We ran r2SCAN+rVV10 with HSE06 band edges on the SiC2N4(100)/HgCdO2(100) interface and found that its valence band step from the substrate to the film is -0.188 eV and its conduction band step from the substrate to the film is 3.52 eV. We ran r2SCAN+rVV10 with HSE06 band edges on the BAsO4(100)/GaAs(110) interface and found that its valence band step from the substrate to the film is -4.14 eV and its conduction band step from the substrate to the film is 1.30 eV.